Within r²SCAN, In₃CoLa₃Ge₂ (P6̄2m, #189) is found to have a resistivity times mean free path along worst axis of 53.8 ×10⁻¹⁶ Ω m².